Formula; Symmetry; Case; Theory; Remark; Surface formation energy [J m⁻²]
Ti8In; #139; (100) face, 4.4 Å thick; r2SCAN+D3(BJ)-ATM; doubtful: it includes the strain energy of another functional's geometry; 2.41
CaPtAs; P-6m2; (11-20) surface, 8.4 Å film; MACE-MPA-0 (machine-learned potential); -; 0.92